Simulation summary

Compound, Space group, Theory, Remark, Magnetic moment [μB/atom]
Hf5N2, No. 15, r2SCAN+rVV10, -, 0.00
Ti7RuV16O32, I-42m, r2SCAN+U, the magnetic order is undecided, 0.00